At the r2SCAN level, YIrAl₅ (P4/mmm, #123) shows a states at the Fermi level of 0.23 per eV per atom.

According to r2SCAN, Pd₃Au₂Bi₂ (C2/m, #12) has a states at the Fermi level of 0.31 per eV per atom.